Calculated properties

HgZn3S2Se2 [P3m1], neutral Se-on-S antisite (site 2 of 4), 48-atom cell, from the pure elements by GGA-PBEsol -> E_form 0.25 eV
FeIrB [Fdd2], neutral B vacancy, 24-atom cell, from the pure elements by MACE-MPA-0 (machine-learned potential) -> E_form 1.59 eV
RhPd12Ag3 [P4/mmm], neutral point defect V(Pd) (site 3 of 5), vs. pure elements, 32 atoms/cell by MACE-MPA-0 (machine-learned potential) -> E_form 1.11 eV
MgHfNi2Bi2 [Fdd2], neutral Hf-on-Bi antisite, 24-atom cell, from the pure elements by r²SCAN+rVV10 -> E_form 1.86 eV
Y5SnTe4 [I4/m], neutral point defect V(Y) (next to 1 Sn and 5 Te), vs. pure elements, 30 atoms/cell by LDA (remark: doubtful: it includes the strain energy of another functional's geometry) -> E_form 1.50 eV
MnPt2Se6, neutral point defect V(Pt) in a sheet, vs. pure elements, 27 atoms/cell by PET-OMat-S (machine-learned potential) -> E_form 2.78 eV
Fe3GaSn2 [P6/mmm], neutral point defect V(Sn), vs. pure elements, 36 atoms/cell by r²SCAN (remark: doubtful) -> E_form 1.94 eV
MgPt2Al [I4/mmm], neutral point defect V(Al), vs. pure elements, 32 atoms/cell by LAK (remark: doubtful: it includes the strain energy of another functional's geometry) -> E_form 1.43 eV
In6Ga2As5Sb3 [Cm], neutral point defect V(Sb) (site 1 of 3), vs. pure elements, 32 atoms/cell by LDA (remark: doubtful: it includes the strain energy of another functional's geometry) -> E_form 2.37 eV
LaScCu4 [P6/mmm], neutral point defect H(i), vs. pure elements, 24 atoms/cell by BEEF-vdW (remark: doubtful: it includes the strain energy of another functional's geometry) -> E_form -0.09 eV
CaO4Cl2, neutral point defect V(Cl) in a sheet, vs. pure elements, 28 atoms/cell by GGA-PBEsol -> E_form 1.04 eV
Ir2Cu3Al3 [P3m1], neutral point defect V(Cu) (next to 4 Al, 3 Cu and 4 Ir), vs. pure elements, 32 atoms/cell by vdW-DF2 (remark: doubtful: it includes the strain energy of another functional's geometry) -> E_form -0.70 eV
Ga8Te3Se3S2 [Cm], neutral point defect V(S) (site 1 of 2), vs. pure elements, 32 atoms/cell by LDA (remark: doubtful: it includes the strain energy of another functional's geometry) -> E_form 3.18 eV
MgZn3Si2O8 [C2], neutral point defect Mg(Zn) (site 1 of 2), vs. pure elements, 28 atoms/cell by HSE06 (remark: doubtful: it includes the strain energy of another functional's geometry) -> E_form -2.63 eV
ScZr6N8 [Fm-3m], neutral point defect V(N) (5-fold site), vs. pure elements, 30 atoms/cell by r²SCAN+D3(BJ)-ATM -> E_form 3.80 eV
Au5Ag2Cu [C2/m], neutral point defect Ag(Au) (next to 8 Au and 4 Cu), vs. pure elements, 32 atoms/cell by vdW-DF (remark: doubtful: it includes the strain energy of another functional's geometry) -> E_form -0.09 eV
CaMg2Pt [Pnma], neutral point defect V(Ca), vs. pure elements, 32 atoms/cell by mBEEF (remark: doubtful: it includes the strain energy of another functional's geometry) -> E_form 2.20 eV
La3YGa4 [P4/mmm], neutral point defect Ga(La) (8-fold site), vs. pure elements, 32 atoms/cell by PET-OMat-S (machine-learned potential) -> E_form 0.93 eV
Sc3Cd2InO8 [Cm], neutral point defect V(O) (site 8 of 8), vs. pure elements, 28 atoms/cell by LDA (remark: doubtful: it includes the strain energy of another functional's geometry) -> E_form 3.27 eV
CdHgSTe [I212121], neutral point defect V(S), vs. pure elements, 32 atoms/cell by GGA-PBEsol -> E_form 1.66 eV
hafnium mononitride [P63/mmc], neutral point defect N(i), N-rich environment, 36 atoms per supercell by PET-MAD-S 1.6 (machine-learned potential) -> E_form 3.54 eV
LaGa3 [P63/mmc], neutral point defect V(La), Ga-rich environment, 24 atoms per supercell by vdW-DF3-opt2 (remark: doubtful: it includes the strain energy of another functional's geometry) -> E_form 1.42 eV
Ti6FeIn2 [P-62m], neutral Ti interstitial, 27-atom cell, from the pure elements by HSE06 (remark: doubtful: it includes the strain energy of another functional's geometry) -> E_form 2.71 eV
CsAlTe3 [P21/c], neutral point defect Te(i), vs. pure elements, 40 atoms/cell by PET-OMat-S (machine-learned potential) -> E_form 0.42 eV